| Compound | Symmetry | Theory | Surface energy [J/m²] |
|---|---|---|---|
| Tl2Si2O7(130) surface | #12 | DFT-r2SCAN | 0.93 |